First-principles data

cubic antiperovskite Ca3GeO (Pm-3m), Cl substituting for Ge, 1 in 8 by optPBE-vdW (remark: doubtful) -> net spin moment of the cell 0.346 μB, largest spin moment on one atom 0.011 μB
Li2CoCrO4 (P2/m), Ni substituting for Co, 1 in 8 by r²SCAN -> net spin moment of the cell 27 μB, largest spin moment on one atom 2.972 μB
Sr<sub>3</sub>Al<sub>2</sub>Hf<sub>3</sub>O<sub>12</sub> (R3), neutral aluminum vacancy (site 2 of 2), 40-atom cell by GGA-PBEsol -> net spin moment of the cell 3 μB, largest spin moment on one atom 0.471 μB
Ti<sub>3</sub>SiO<sub>8</sub> (Cm), neutral oxygen vacancy (site 3 of 8), 36-atom cell by GGA-PBEsol -> net spin moment of the cell 2 μB, largest spin moment on one atom 0.428 μB
fergusonite yttrium niobate (C2/c), sodium atom occupying a niobium lattice site, 1 in 4 by AM05 -> net spin moment of the cell 4 μB, largest spin moment on one atom 0.639 μB
Sn5Ge11 (P-4m2), neutral Sn vacancy (site 2 of 3), 32-atom cell by r²SCAN (remark: doubtful) -> net spin moment of the cell 0.372 μB, largest spin moment on one atom 0.032 μB
beta-Si3N4 (P63/m), Rh substituting for Si, 1 in 18 by LDA -> net spin moment of the cell 1 μB, largest spin moment on one atom 0.348 μB
ScMo<sub>2</sub>Fe<sub>9</sub> (R-3m), neutral iron vacancy (7-fold site), 36-atom cell by r²SCAN (remark: doubtful: a reported test of magnetic order or of stability may not show what is said of it) -> net spin moment of the cell 52.69 μB
Cd<sub>7</sub>Se<sub>6</sub>Te (I-4m2), arsenic atom occupying a selenium lattice site (site 2 of 3), 1 in 12 by r2SCAN+D3(BJ) (remark: doubtful) -> net spin moment of the cell 0.402 μB, largest spin moment on one atom 0.164 μB
Na<sub>4</sub>CdAs<sub>2</sub> (R-3m), neutral sodium vacancy (9-fold site), 28-atom cell by optPBE-vdW (remark: doubtful) -> net spin moment of the cell 0.257 μB, largest spin moment on one atom 0.029 μB
barium metaplumbate (Imma), nitrogen atom occupying an oxygen lattice site (5-fold site), 1 in 18 by r²SCAN -> net spin moment of the cell 1 μB, largest spin moment on one atom 0.863 μB
Ca<sub>3</sub>MgO<sub>4</sub> (Pmmm), neutral magnesium vacancy, 32-atom cell by LAK -> net spin moment of the cell 1.999 μB, largest spin moment on one atom 0.260 μB
Ba<sub>6</sub>Ni<sub>5</sub>O<sub>15</sub> (R32), yttrium atom occupying a barium lattice site (8-fold site), 1 in 6 by r²SCAN -> net spin moment of the cell 5 μB, largest spin moment on one atom 1.844 μB
cadmium stannate (Pbam), cobalt atom occupying a cadmium lattice site, 1 in 8 by r2SCAN+rVV10 -> net spin moment of the cell 3 μB, largest spin moment on one atom 2.659 μB
M-type yttrium tantalate, molybdenum atom occupying a tantalum lattice site, 25% Mo by AM05 -> net spin moment of the cell 1 μB, largest spin moment on one atom 0.712 μB
Pd<sub>9</sub>Ni<sub>2</sub>Te (P4/mmm), neutral palladium vacancy (site 4 of 4), 24-atom cell by HSE (remark: doubtful) -> net spin moment of the cell 10.14 μB